{"formula": "Li2SmGdF8", "sg": "I-4", "xc": "r2SCAN shifted to the HSE06 gap", "refractive index at 589 nm (E ⊥ c)": 1.47, "refractive index n in the crystallographic c direction at λ = 589 nm": 1.48}
{"formula": "Mg2Al2Te5", "sg": "P-3m1", "xc": "r2SCAN+rVV10 shifted to the HSE06 gap", "refractive index at 589 nm (E ⊥ c)": 2.89, "refractive index n in the crystallographic c direction at λ = 589 nm": 3.18}
{"formula": "C22H18O6", "sg": "C2", "xc": "r2SCAN+rVV10 shifted to the HSE06 gap", "refractive index at 589 nm for light polarized along b": 1.66, "n (λ = 589 nm, E at 9° to a)": 1.97, "n(589 nm) nearly ⊥ ab": 2.15}
{"formula": "Ca5NpN5", "sg": "C2/m", "xc": "r2SCAN shifted to the HSE06 gap", "refractive index at 589 nm for light polarized at 15° to b": 2.40, "refractive index at 589 nm at 7° to the c axis": 2.76, "n (λ = 589 nm, E at 19° to a)": 2.85}
{"formula": "Na2PbGeBr6", "sg": "R3", "xc": "r2SCAN+rVV10 shifted to the HSE06 gap", "refractive index at 589 nm (E ⊥ c)": 2.25, "refractive index n in the crystallographic c direction at λ = 589 nm": 2.26}
{"formula": "TlRuF5", "sg": "C2/c", "xc": "r2SCAN shifted to the HSE06 gap", "refractive index at 589 nm for light polarized along b": 1.86, "principal refractive index at 589 nm (axis close to the bc-plane normal)": 1.89, "refractive index at 589 nm at 3° to the c axis": 2.04}
{"formula": "Tl2CaFeF6", "sg": "I4/mmm", "xc": "r2SCAN+U shifted to the HSE06 gap", "refractive index at 589 nm (E ⊥ c)": 1.79, "refractive index n in the crystallographic c direction at λ = 589 nm": 1.80}
{"formula": "Rb2U3NbO12", "sg": "C2/m", "xc": "r2SCAN+U shifted to the HSE06 gap", "n (λ = 589 nm, E at 52° to a)": 2.04, "refractive index at 589 nm for light polarized along b": 2.05, "refractive index at 589 nm at 19° to the c axis": 2.06}
{"formula": "Pd2VO6", "sg": "P42/mnm", "xc": "r2SCAN shifted to the HSE06 gap", "refractive index at 589 nm (E ⊥ c)": 3.68, "refractive index n in the crystallographic c direction at λ = 589 nm": 4.11}
{"formula": "Cs2(UO2)2(SO4)3", "sg": "P-421m", "xc": "r2SCAN shifted to the HSE06 gap", "refractive index at 589 nm (E ⊥ c)": 1.70, "refractive index n in the crystallographic c direction at λ = 589 nm": 1.73, "observed": "refractive index 1.615 (at 589 nm, least principal value)"}
{"formula": "Li7AuN2", "sg": "Cmmm", "xc": "r2SCAN shifted to the HSE06 gap", "refractive index along the a axis at 589 nm": 4.63, "refractive index at 589 nm for light polarized along b": 4.80, "refractive index n in the crystallographic c direction at λ = 589 nm": 3.25}
{"formula": "K2AgYCl6", "sg": "P21/c", "xc": "r2SCAN+rVV10 shifted to the HSE06 gap", "n (λ = 589 nm, E at 23° to a)": 1.74, "refractive index at 589 nm for light polarized along b": 1.75, "refractive index at 589 nm at 57° to the c axis": 1.75}